DFT results

We ran r²SCAN+rVV10 on fluorinated anatase TiO2(101) (F_term = 5.2 nm⁻², F_br = 5.2 nm⁻²) after exchanging 1.7 O nm⁻² for 2 F each (in-plane supercell area: 1.16 nm2) (remark: a rebuilt layer, which a real surface needn't reach; from a provisional projection) and found that its ⟨ICOHP⟩ of F–Ti bonds, added F bound to 2 Ti is -3.26 eV and its ICOBI-derived mean bond order of F–Ti bonds formed by added F having 2 Ti in the first coordination shell is 0.40.